Calculated properties

r2SCAN+U predicts that monoclinic perovskite BiMnO3 (space group C2/c, #15) (gap: HSE06, wavelength: 589, thickness: 500) has a computed Kane energy at the minimum direct band gap of 0.16 eV.
DFT-HSE06 predicts that RbBF4 (space group P42/nmc) has a computed lowest direct bandgap of 10.09 eV.
DFT-r2SCAN predicts that RbPb3O6 (space group C2/m, #12) has a formation energy of -1.08 eV per atom.
DFT-HSE06 predicts that RbBeNbO4 (space group I-4) has a computed lowest direct bandgap of 5.77 eV, a theoretical density of 3.37 g/cc and an energy above the convex hull of competing phases of 25 meV per atom.